Simulation summary

Calculations on Nb5Pd4Au (space group P4/mmm) with DFT-LDA (remark: doubtful: it includes the strain energy of another functional's geometry) yield a formation energy from the elements of -0.3 eV per atom.
With optB88-vdW, we obtain for strontium peroxide (space group Cmcm) (remark: doubtful: it relaxed to a cell whose proportions differ from the given one's by over 8%) a calculated largest E_g near the Fermi energy of 2.430 eV and a calculated energy of the lowest unoccupied state relative to the highest occupied state of 2.430 eV.
With r2SCAN meta-GGA, we obtain for the Hf_Ti defect in TiCuAl4 (space group I4/mmm) (1 of 4 replaced) a unit-cell parameter a of 6.423 angstrom, a cell length c of 5.506 angstrom, a mean dopant–neighbour distance over the 10 closest atoms of 2.721 angstrom and a relative change in mean atomic volume of 2.563 %.
Calculations on the Sn_Sb defect in Zr4Bi2Sb (space group I-42d) (1 of 4 replaced) with MS0 (remark: doubtful: it includes the strain energy of another functional's geometry) yield an energy of substitution of 0.3 eV.
Calculations on Ta2Nb5Co6 (space group R-3m) with MACE-MPA-0 (machine-learned potential) yield an elastic modulus C44 of 56.53 GPa, a VRH Poisson's ratio of 0.342, a longitudinal wave velocity of the polycrystalline aggregate of 5.409 km s⁻¹, a polycrystalline transverse sound velocity of 2.653 km s⁻¹ and a Debye temperature from elastic constants of 364.2 K.
With DFT-LDA, we obtain for TiNi2Cu (space group Pmmn) (remark: doubtful: it includes the strain energy of another functional's geometry) a formation energy from the elements of -0.4 eV per atom.
With DFT (PBEsol), we obtain for Y3Sc3In2N8 (space group P2/m) an average nearest-neighbor distance around Sc (CN = 6) of 2.313 angstrom.
With r2SCAN meta-GGA, we obtain for the neutral Vac_Zr defect (site 1 of 3) in HfZr5C5 (space group P-1) (33-atom host supercell) a mean outward NN displacement Δr around the defect of 0.144 angstrom and a maximum host-atom displacement of 0.148 angstrom.
With HSE06 hybrid DFT, we obtain for the Bi_Sb defect (next to 2 Y and 4 Zr) in Y2ZrSb3 (space group I4/mmm) (1 of 15 replaced) an energy of substitution of 0.5 eV.
Calculations on the neutral Va_Te defect (site 4 of 8) in WMo2VTe8 (space group P3m1) (36-atom host supercell) with r2SCAN meta-GGA yield a cell spin magnetic moment of 5.061 μ_B and a highest spin magnetic moment among all atomic sites of 1.260 μ_B.
Calculations on a sheet of TaPt2S3Se3 (space group Cm) (1 layer) with rVV10 (remark: doubtful) yield a work function of 4.8 eV.
Calculations on KTlI2 (space group C2/m) with r2SCAN meta-GGA yield a density of 4.646 g cm⁻³, an avg. NN distance r_NN of 3.540 angstrom and an average nearest-neighbor distance around K (CN = 6) of 3.539 angstrom.
Calculations on a neutral Ba interstitial in BaCaPd10 (space group Pmmm) (24-atom cell, from the pure elements) with revTPSS (remark: doubtful: it includes the strain energy of another functional's geometry) yield a formation enthalpy of 1.3 eV.
Calculations on the neutral Ge_Fe defect (site 2 of 2) in Fe6GaGe (space group P-6m2) (supercell size: 24 atoms, reference: pure elements) with AM05 (remark: doubtful: it includes the strain energy of another functional's geometry) yield a formation enthalpy of 0.6 eV.
With r2SCAN meta-GGA, we obtain for the Ag_Pt defect (4-fold site) in Ca2Pt3PdAl4 (space group P-4m2) (1 of 12 replaced) a mean density of states in a window of roughly ±0.4 eV centred on E_F of 0.467 states/eV per atom.
Calculations on the (11-20) surface of LaPd2Ga (space group R-3m) (13.1 Å film) with HSE06 hybrid DFT yield a mean density of states in a window of roughly ±0.2 eV centred on E_F of 0.486 states/eV per atom.
With MS-B86bl, we obtain for VW (space group P4/nmm) a mean density of states in a window of roughly ±0.2 eV centred on E_F of 0.867 states/eV per atom and a ⟨v_F⟩ of 5.082 10⁵ m/s.
Calculations on a sheet of InSb2S4F with DFT-LDA yield an ionization potential of 6.2 eV.
Calculations on the (110) HfTi4N5 surface (space group I4/mmm) (8.6-Å-thick slab) with r2SCAN meta-GGA yield a surface energy γ of 1.5 J m⁻².
With PBEsol+D3(BJ), we obtain for AlInGa2As4 (space group P-42m) (remark: doubtful: it includes the strain energy of another functional's geometry) an E_mix (ref. AlGa3As4 and AlIn3As4, both P-43m) of 11.95 meV atom⁻¹.
Calculations on HfZr3O8 (space group Pm) with r2SCANh yield a calculated band gap E_g of 4.4 eV.
Calculations on RuFeIr3 (space group C2/m) with HSE06 hybrid DFT (remark: doubtful: it includes the strain energy of another functional's geometry) yield a formation energy from the elements of 0.0 eV per atom.
With r2SCAN meta-GGA, we obtain for the neutral Ga_Bi defect in Ga2BiSbO8 (space group Cmmm) (supercell size: 48 atoms, reference: pure elements) (remark: doubtful) a formation enthalpy of 0.4 eV.
Calculations on the Ga_Zn defect (12-fold site) in TiZn2 Laves phase (1 of 24 replaced) with r2SCAN meta-GGA yield a mean density of states in a window of roughly ±0.4 eV centred on E_F of 0.434 states/eV per atom, a near-E_F spin polarization of -7.68 % and a highest spin magnetic moment among all atomic sites of 1.190 μ_B.
With EAM (force field), we obtain for Pt2Pd5 (space group C2/m) a bulk elastic modulus of 242 GPa.
Calculations on a (11-20) film of TiAgIn (about 9 Å thick) with r2SCAN meta-GGA yield a mean density of states in a window of roughly ±0.2 eV centred on E_F of 0.902 states/eV per atom.
With r2SCAN meta-GGA, we obtain for Ta5Al3 (space group Cmmm) a unit-cell parameter a of 8.549 angstrom, a b of 8.701 angstrom and a cell length c of 3.660 angstrom.
Calculations on Ge substituting for As in BaZrAs2O8 (space group C2/m) (1 in 8) with DFT-LDA (remark: doubtful: it includes the strain energy of another functional's geometry) yield an energy of substitution of 0.8 eV.
Calculations on ThCr2Si2-type BaRh2As2 with DFT (PBEsol) yield a mean density of states in a window of roughly ±0.2 eV centred on E_F of 0.640 states/eV per atom.
With HSE06 hybrid DFT, we obtain for a thin film exposing the (100) face of SrCu2As2 (thickness ≈ 11 Å, indices referred to the ordered cell, Pd substituted for the outermost Cu) a work function of 4.2 eV.
With r2SCAN meta-GGA, we obtain for the (101) Rh5Zn surface (space group P4/mmm) (7.8-Å-thick slab) a mean density of states in a window of roughly ±0.2 eV centred on E_F of 1.337 states/eV per atom.
Calculations on the neutral Vac_Sr defect (next to 4 F and 5 O) in Sr2FeO3F (space group I4mm) (28-atom host supercell) with HSEsol yield a calculated largest E_g near the Fermi energy of 1.622 eV, a calculated energy of the lowest unoccupied state relative to the highest occupied state of 1.622 eV, a cell spin magnetic moment of 2 μ_B and a highest spin magnetic moment among all atomic sites of 4.093 μ_B.